Simulation summary

formula & system & method & remark & ⁷¹Ga quadrupole coupling constant (C_Q) [MHz] & electric-field-gradient (EFG) asymmetry η \\
\hline
amorphous Ga-Zn oxide (Ga:Zn = 2:1) & Ga atom (bonded to 5 O at 1.83 to 2.06 Å), defect-free, quenched sample 1 & r²SCAN & such values missed their lab check; a learned potential made the glass & -11.0 & 0.50 \\
amorphous gallium zinc oxide with an atomic Ga:Zn ratio of 1:2 & Ga atom (bonded to 4 O; 3.11 Å from the defect) at an O vacancy (charge +2; the missing O was bonded to 4 Zn; nearest metals Zn at 2.2 Å, Zn at 2.6 Å, Zn at 3.0 Å, Ga at 3.1 Å and Zn at 3.2 Å) & r²SCAN & such values missed their lab check; a learned potential made the glass & 18.5 & 0.63 \\